Simulation summary

TiBiRu2O6 [No. 146] by DFT (PBE) => cell length a 5.216 Å, lattice parameter c 15.24 Å, ρ_calc 7.700 g/cm^3, mean nearest-neighbour distance 2.026 Å, mean bond length at the Ru site for 6-fold coordination 2.110 Å
YSc6N7 [R-3m] by TPSS => electronic DOS in a window of about ±0.4 eV centered on the Fermi energy 0.037 states/eV per atom
TiVO4(100) surface [No. 119], thickness t = 7.5 Å by CHGNet 0.3.0 (machine-learned potential) => γ_surf 0.38 J/m²
NiCu2 [No. 71] by r2SCAN meta-GGA => formation energy from the elements 0.04 eV atom⁻¹